Crystal  Case  Theory  Remark  Te 3d binding energy shift with respect to the pristine bulk [eV]  Initial-state component of the tellurium 3d XPS chemical shift, referenced to the defect-free host [eV]  Screening contribution to the Te 3d binding-energy shift with respect to the pristine crystal [eV]
sphalerite-type cadmium telluride  H interstitial defect, charge -1, atom: Te with 4 Cd at 2.80 to 3.33 Å, 5.3 Å from the defect  r2SCAN ΔSCF  such values missed their lab check, which had only other elements  -0.48  -0.46  -0.02